Simulation summary

According to SevenNet-l3i5 (machine-learned potential), rhombohedral Bi<sub>2</sub>Pd<sub>3</sub>Te<sub>2</sub> (space group R-3m) has an energy of formation of -0.3 eV/atom.
At the PBE+D3(BJ) level, trigonal CdHgS<sub>2</sub> (space group P3m1) shows an energy of formation of -0.4 eV/atom.
At the LDA level, cubic AuLa (space group Pm-3m) shows an energy of formation of -0.7 eV/atom.
According to GGA-PBE, orthorhombic MoTiHf<sub>2</sub>Si<sub>4</sub> (space group Pmmm) has an energy of formation of -0.4 eV/atom.
At the r2SCAN+SOC level, Li13Al5 (space group P-3m1) (remark: doubtful: it includes the strain energy of another functional's geometry) shows an energy of formation of -0.1 eV/atom.
At the GGA-PBEsol level, In2PAs (space group Ima2) shows an energy of formation of -0.2 eV/atom.
At the r²SCAN level, HfNbO4 (space group P-4m2) (remark: doubtful: it includes the strain energy of another functional's geometry) shows an energy of formation of -3.2 eV/atom.
According to GGA-PBE, trigonal Mg<sub>2</sub>SiO<sub>4</sub> (space group P-3m1) has an energy of formation of -2.5 eV/atom. As measured, Mg2SiO4 (Pnma) has a formation enthalpy of -2174 kJ/mol (298 K).
According to GGA-PBE, Zn5Sn7 (space group I4mm) has an energy of formation of 0.1 eV/atom.
According to PET-MAD-S 1.6 (machine-learned potential), rhombohedral Zn<sub>3</sub>HgMgS<sub>5</sub> (space group R3m) has an energy of formation of -1.0 eV/atom.
At the PW91 level, trigonal Re<sub>2</sub>W<sub>2</sub>S<sub>3</sub>Se<sub>5</sub> (space group P3m1) (remark: doubtful: it includes the strain energy of another functional's geometry) shows an energy of formation of -0.4 eV/atom.
According to GGA-PBE, ScAg3C (space group Pm-3m) has an energy of formation of 0.6 eV/atom.
At the GGA-PBE level, rhombohedral CdPbTe<sub>2</sub> (space group R-3m) shows an energy of formation of -0.4 eV/atom.
According to GGA-PBE, monoclinic TaAlO<sub>4</sub> (space group C2/c) (remark: doubtful: it includes the strain energy of another functional's geometry) has an energy of formation of -2.9 eV/atom.
At the GGA-PBE level, trigonal Sn<sub>6</sub>S<sub>5</sub>Se (space group P-3m1) (remark: doubtful: it includes the strain energy of another functional's geometry) shows an energy of formation of -0.4 eV/atom.
At the GGA-PBE level, tetragonal VNbCSi (space group P4/mmm) shows an energy of formation of 0.0 eV/atom.
According to MACE-MPA-0 (machine-learned potential), trigonal Be<sub>2</sub>Cd<sub>2</sub>S<sub>3</sub>Te (space group P3m1) has an energy of formation of -0.6 eV/atom.
According to GGA-PBE, monoclinic AlScYN<sub>3</sub> (space group C2/m) has an energy of formation of -1.4 eV/atom.
At the GGA-PBEsol level, Mg3ZnO4 (space group P3m1) (remark: doubtful: it includes the strain energy of another functional's geometry) shows an energy of formation of -2.4 eV/atom.
According to GGA-PBEsol, In2Ga2AsSb3 (space group Pmm2) has an energy of formation of -0.1 eV/atom.
At the MACE-MPA-0 (machine-learned potential) level, Sr2ZrHfO6 (space group Fm-3m) shows an energy of formation of -3.4 eV/atom.
According to GGA-PBEsol, trigonal Al<sub>3</sub>As<sub>2</sub>P (space group P3m1) has an energy of formation of -0.5 eV/atom.
At the GGA-PBE level, rhombohedral SnGe<sub>9</sub> (space group R3m) shows an energy of formation of 0.0 eV/atom.
At the GGA-PBEsol level, tetragonal SrAgAs (space group P4<sub>2</sub>/mmc) shows an energy of formation of -0.5 eV/atom.